Simulation summary

According to PW6B95-D3(BJ) on a saddle from the learned potential OrbMol-v2, the gas-phase oxidative addition CoCp(CO) + N2H4 → Co(NH2)2Cp(CO) (remark: not checked against measurements; DFT didn't confirm this saddle) has a transition-state electronic energy relative to the separated reactants (singlet path) of 129.8 kJ/mol.
According to PBEsol, tetragonal (P42/nmc) HfO2 with La on 12.5% of the cation sites and compensating vacancies on 3.12% of the O sites (clamped to the polar phase's (001) plane at -2% biaxial strain, in its own lowest orientation, one quasi-random Hf28La4O62 cell) (remark: not checked against measurements; the tetragonal cell is distorted, and is tetragonal only on average) has a mean optical permittivity of 5.09.
According to r2SCAN, the niobium–vacancy complex (Nb_Hf–V_O) in baddeleyite-type HfO2 (at the O site with 4 Hf neighbors (average distance 2.20 Å), spin moment 1 μB in the -2 charge state and 2 μB in the -3 charge state, with the -3 charge state in a metastable structure) (remark: one charge would lose its carrier to a band; this method missed its lab check) has a transition level above valence band (-2/-3) of 4.84 eV and a transition level below conduction band (-2/-3) of -0.26 eV.
At the r2SCAN-D4//ωB97X-D3(BJ) level, gaseous CHCl2I (name: dichloroiodomethane) (remark: this method's mean absolute error is over its lab check's limit) shows a vertical ionization energy of 9.56 eV.